Calculated properties

According to r²SCAN, Mo₅N₆ [P6₃/mcm] has a DOS at EF of 0.083 per eV per atom.
At the r²SCAN level, PdCu₂Au₂Zn₂ [C2/m] shows a DOS at EF of 0.28 per eV per atom.
According to r2SCAN+rVV10, Cs₂Y₂Bi₂S [I4/mmm] has a DOS at EF of 0.28 per eV per atom.
At the r²SCAN level, La₃YAl₈ [P3m1] shows a DOS at EF of 0.65 per eV per atom.